Computed values

Bi2 La1 Rb3 S6 (space group C2/m, no. 12) was studied in r²SCAN+rVV10, where its electron density of states mass equals 1.2 m_e, its effective density of conduction states at 300 K equals 3.2e+19 per cm³, its distance to the next conduction band equals 0.79 eV, its hole mass equals 1.9 m_e, its hole density of states mass equals 4.1 m_e and its effective density of valence states at 300 K equals 2.1e+20 per cm³.